First-principles data

When La2MnPdO6 in R-3 (transition: Curie) is calculated with PBE force theorem, the paramagnetic Curie temperature θ_p (force theorem) is 564 K.